Calculations on Rb2NaCrF6 (Fm-3m) with r2SCAN+U yield a ρ_calc of 4.04 g/cc and an energy relative to competing phases of -59 meV per atom.